DFT results

| crystal | space group | system | functional | remark | solution energy of Cd relative to bulk Cd and bulk Si [eV] |
|---|---|---|---|---|---|
| Mo₃Si | Pm3̄n, No. 223 | Cd_Si defect | PBEsol on r²SCAN geometries | not checked against measurements | 2.71 |